monoclinic HfO2, Si_Hf–La_Hf center
functional: r2SCAN
remark: some electrons of La_Hf–Si_Hf(-3) may be the host's own
metastable (2−/3−) thermodynamic transition level above the valence band edge: 4.47 eV